Within HSE06 ΔSCF on r2SCAN geometries, a Ga atom (neighbours O at 1.85, 1.85 and 1.89 Å; H at 1.57 Å; nearest metal Ga at 2.97 Å; 1.57 Å from the defect) at interstitial H (charge -1; as H on metal; nearest metals Ga at 1.6 Å, Ga at 1.8 Å, Ga at 2.8 Å, Ga at 2.8 Å and Ga at 3.0 Å) in amorphous Ga$_2$O$_3$ (a-Ga$_2$O$_3$) (remark: not checked against measurements; a learned potential made the glass; usually not the lowest form at this charge; includes a lasting rearrangement of the glass; without the cell's charged background, about 0.2 eV higher per unit of positive charge) is found to have a Ga 2p chemical shift in binding energy, referenced to the average of all Ga sites in the defect-free film of -0.13 eV.